formula	space group	method	result	measured
Cd3InAsSe2S	No. 25	r²SCAN	ρ_calc 5.33 g/cm³; energy relative to competing phases 24 meV per atom; cohesive energy per atom 2.72 eV atom⁻¹	-
SnSi4Se6S4	I-4	HSE06	calculated lowest direct bandgap 2.86 eV; ρ_calc 2.42 g/cm³; energy relative to competing phases 18 meV per atom	-
wolframite InTaO4	P2/c	r²SCAN, Reuss's bound at 300 K	bulk modulus (Reuss bound) at 300 K calculated with r²SCAN 185.5 GPa	bulk modulus 179 GPa (wolframite)
YBeAl	No. 187	PBEsol	bulk modulus B 79 GPa	-
Cs5RbIn2Bi2As2 (10-1) surface	No. 12	r²SCAN+rVV10	surface energy σ 0.3 J m-2	-
TcGe	No. 62	r²SCAN	elastic shear modulus 88 GPa; Young's modulus of elasticity 230 GPa	-
Cu2In2Te3S (101) surface	No. 5	r²SCAN+rVV10	surface energy σ 0.5 J m-2	-
NaLi11P4	No. 221	r²SCAN+rVV10	E_form -0.7 eV atom⁻¹	-